Simulation summary

r²SCAN+rVV10 run on amorphous SiO2 surface with 1.4 free OH/nm², etch step (*O)2SiF2 + Cl2(g) → (*O)SiClF2 + *OCl (Cl2 breaking the Si-O back bond; once the site has reacted with 1 HF), cleavage of the 1.59 Å bond of the Si initially coordinated by F at 1.58 and 1.58 Å and O at 1.59 and 1.60 Å, cell area 1.45 nm² (remark: this method missed its lab check on barriers; a lower path may exist; one patch of a glass that a learned potential made; one site of one small amorphous model; the surface is metastable, as it has a lower form) finished: reaction barrier measured from the adsorbed initial state = 2.98 eV, E(TS) − E(separated reactants) = 2.60 eV, Ea,rev = 1.32 eV, overall activation energy (maximum energy increase from any state to any subsequent state) = 2.98 eV
RPBE//r²SCAN+rVV10 run on otherwise clean Si(001)-2×1, reaction SH* → S* + H* (decomposition of an adsorbed fragment; the group's H moves to a surface Si atom that is two bonds from its site, and its S atom bonds to a surface Si atom that is two bonds from its site) at the two atoms of one dimer (Si-SH and Si-H), 2.36 nm² cell (remark: r2SCAN+rVV10 missed its lab check on barriers; a spin crossing wasn't calculated) finished: ΔE‡ (from the start of the path) = 0.70 eV
r²SCAN+rVV10 run on bare Cu(111), reaction Si(nBu)(OH)3 → C4H11O3Si* + H* (by O-H scission; Si(nBu)(OH)3 = butyltrihydroxysilane), 0.88 nm² cell (remark: this method missed its lab check on barriers; crowded by its periodic images) finished: energy barrier with respect to the adsorbed state = 0.91 eV, apparent barrier (transition state vs. separated reactants) = -0.21 eV
r²SCAN+rVV10 run on Nb(110) with 7.3 F per nm² on its terrace, etch step *NbF4 + *F → NbF5(g) (the Nb is an adatom, and takes F from the terrace), 1.23 nm² cell (remark: not checked against measurements; a higher saddle may lie on the way) finished: reaction barrier = 0.77 eV, reverse barrier height referenced to the adsorbed products = 0.14 eV, overall barrier including desorption (largest rise from any state to a later one) = 3.80 eV
ωB97M-V//r²SCAN+rVV10 run on fluorinated (110) facet of rutile-phase GeO2 bearing 5.6 terminally bonded and 5.6 bridge-bonded fluorine atoms per nm², etch step *GeF + *O + HF(g) + H2O(g) → *GeF-F + *O-H + H2O(g) (HF splitting its H-F bond over GeF and O, with H2O as the proton's relay), 1.07 nm² slab cell (remark: not checked against measurements; a higher saddle may lie on the way; other bonds change too; sensitive to the slab's thickness) finished: reaction barrier with respect to the adsorbed reactant = 1.95 eV, energy of the transition state relative to the isolated reactants = 1.08 eV, reverse barrier from an intermediate = 0.07 eV, overall barrier including desorption (largest rise from any state to a later one) = 1.98 eV
optB88-vdW//r²SCAN+rVV10 run on bare amorphous HfO2, reaction Hf(NMe2)4 → Hf(NMe2)3* + NMe2* (Hf(NMe2)4 = tetrakis(dimethylamido)hafnium), 1.19 nm² cell (remark: r2SCAN+rVV10 missed its lab check on barriers; one patch of a glass that a learned potential made; other bonds change too; the adsorbed molecule has a nearly broken bond) finished: energy barrier with respect to the adsorbed state = 0.34 eV
optB88-vdW//r²SCAN+rVV10 run on bare Mo(110) surface, reaction HfCp(NMe2)3 → Hf(C5H5)(NMe2)2* + NMe2* (HfCp(NMe2)3 = (cyclopentadienyl)tris(dimethylamido)hafnium), in-plane cell area 1.12 nm² (remark: r2SCAN+rVV10 missed its lab check on barriers; crowded by its periodic images) finished: energy barrier with respect to the adsorbed state = 0.63 eV, apparent barrier (transition state vs. separated reactants) = -2.26 eV
optB88-vdW//r²SCAN+rVV10 run on β-Si3N4(0001) with 6.0 Si-H and 6.0 NH per nm², reaction aniline → NHPh* + H* (by N-H scission, opening one of the surface's Si-N bonds), 1.50 nm² cell (remark: r2SCAN+rVV10 missed its lab check on barriers) finished: energy barrier with respect to the adsorbed state = 1.99 eV, apparent barrier (transition state vs. separated reactants) = 1.24 eV
rev-vdW-DF2//r²SCAN+rVV10 run on OH-terminated a-Al2O3, 7.2 OH/nm², etch step *Al + *OH + HBr(g) → *Al-Br + H2O(g) (HBr turning OH into H2O), 1.11 nm² slab cell (remark: not checked against measurements; a higher saddle may lie on the way; a lower path may exist; one patch of a glass that a learned potential made; other bonds change too; the saddle covers only a later part of the step; the surface is metastable, as it has a lower form) finished: ΔE‡ relative to the initial state = 0.01 eV, energy of the transition state relative to the isolated reactants = -0.43 eV
rev-vdW-DF2//r²SCAN+rVV10 run on hydroxylated m-ZrO2(-111) with 4.5 × 10¹⁴ bridging OH/cm², reaction O-H* + Ru(dmpd)2 → O-Ru(dmpd)* + Hdmpd (Ru(dmpd)2 = bis(2,4-dimethylpentadienyl)ruthenium), in-plane cell area 1.33 nm² (remark: r2SCAN+rVV10 missed its lab check on barriers) finished: energy barrier with respect to the adsorbed state = 1.28 eV, apparent barrier (transition state vs. separated reactants) = 0.41 eV
rev-vdW-DF2//r²SCAN+rVV10 run on otherwise clean Si0.5Ge0.5(001)-2×1 with its in-plane lattice constant fixed to that of Si (strain −2.0%), reaction SiH2CH3* → SiH(CH3)* + H* (decomposition of an adsorbed fragment; the group's H moves to a surface Si atom that is three or more bonds from its site, and its Si atom bonds to a surface Ge atom that is two bonds from its site) at the two atoms of one dimer (Si-SiH2CH3 and Si-H), in-plane supercell area 2.36 nm² (remark: r2SCAN+rVV10 missed its lab check on barriers; a spin crossing wasn't calculated; a state with two lone dangling bonds may have a lower, spin-polarized form; a structure isn't fully relaxed; one random arrangement of the alloy) finished: ΔE‡ (from the start of the path) = 1.15 eV, Ea,rev = 0.94 eV
HSE06-D3(BJ)//r²SCAN+rVV10 with a ωB97M-V cluster correction run on Ge(111) with a single hydrogen atom chemisorbed on each first-layer germanium atom, etch step (*Ge)3GeH + H2O(g) → (*Ge)3Ge(OH) + H2(g) (H2O replacing H), A_cell = 1.25 nm² (remark: r2SCAN+rVV10 missed its lab check on barriers) finished: reaction barrier measured from the adsorbed initial state = 1.96 eV, E(TS) − E(separated reactants) = 1.85 eV, reverse activation barrier with respect to the adsorbed final state = 1.85 eV, overall energy barrier (largest increase from any state to a subsequent one, including desorption) = 1.96 eV
optB88-vdW//r²SCAN+rVV10 run on AlN(0001), with NH2 on three in four of the top Al atoms and NH3 on the rest, reaction N-H* + MoCp2H2 → N-MoH(C5H5)2* + H2 (MoCp2H2 = bis(cyclopentadienyl)dihydridomolybdenum), 1.00 nm² cell (remark: r2SCAN+rVV10 missed its lab check on barriers; a higher saddle may lie on the way; the polar slab has an unscreened field) finished: energy barrier with respect to the adsorbed state = 3.48 eV, apparent barrier (transition state vs. separated reactants) = 2.68 eV
RPBE//r²SCAN+rVV10 run on clean Si(001)-2×1, strained by −3.0% in its plane, with its top layer of P, reaction 2 P (top layer) → P2(g) + a dimer vacancy (desorption of a group V dimer) at the two atoms of one dimer (bare P and bare P), in-plane supercell area 2.22 nm² (remark: not checked against measurements; for the first to leave a perfect terrace; no saddle was found) finished: energy barrier = 5.34 eV
rev-vdW-DF2 on r²SCAN+rVV10 geometries run on TiO2 glass, reaction Ti-O + HF → Ti-F + H-O of one molecule with one Ti-O bond, at the bond with the most stable TS found (remark: barely checked against measurements; a learned potential made the glass; probably about 0.2 eV too low, to judge by coupled cluster on molecules; the search is unsure in glasses with a metal; the molecule may have easier ways to react; the attacked bond doesn't fully break; includes the molecule's move from another atom, where it may react more easily) finished: activation energy Ea from the lowest-energy pre-reaction state at the bond = 0.13 eV
r²SCAN+rVV10 run on (0001) surface of LaF3, ligand transfer F* + HCl → Cl* + HF, which hands Cl to a top La atom (originally bonded to 9 F), 1.33 nm² slab cell (remark: this method missed its lab check on barriers) finished: reaction barrier with respect to the adsorbed reactant = 0.14 eV, energy of the transition state relative to the isolated reactants = -0.42 eV, reverse barrier height referenced to the adsorbed products = 0.29 eV, overall barrier including desorption (largest rise from any state to a later one) = 0.55 eV
HSE06-D3(BJ)//r²SCAN+rVV10 run on hydrogen-covered silicon (001)-2×1 surface with a single carbon atom in the nearest like top-layer site without a bond to the reaction site, reaction H* + H* → H2(g) (recombinative desorption) at the two atoms of one dimer (Si-H and Si-H), in-plane supercell area 2.36 nm² (remark: r2SCAN+rVV10 missed its lab check on barriers) finished: energy barrier = 2.62 eV, Eb,rev referenced to the adsorbed products = 0.52 eV
HSE06-D3(BJ)//r²SCAN+rVV10 run on clean wurtzite ZnO(10-10) surface, reaction MoO2Cl2 → MoO2Cl* + Cl* (dissociative adsorption), in-plane supercell area 1.34 nm² (remark: r2SCAN+rVV10 missed its lab check on barriers; a lower path may exist) finished: activation energy with respect to the adsorbed reactant = 0.30 eV, apparent activation energy (TS relative to the separated reactants) = -2.34 eV, Ea,rev = 0.76 eV
r²SCAN+rVV10 run on bare TiN(100), reaction Ru(PhEt)(Et-chd) → Ru(PhEt)* + Et-chd* (Ru(PhEt)(Et-chd) = (1-ethyl-1,4-cyclohexadiene)(ethylbenzene)ruthenium) at a full inhibitor layer of pyridine (bound by pyridine → C5H4N* + ½ H2; 4.5 per nm²), 1.78 nm² cell (remark: not checked against measurements; a structure isn't fully relaxed; a surface atom is drawn up, over an unknown barrier; from a constrained structure, not a true saddle; its electronic state is in doubt) finished: energy barrier with respect to the adsorbed state = 6.99 eV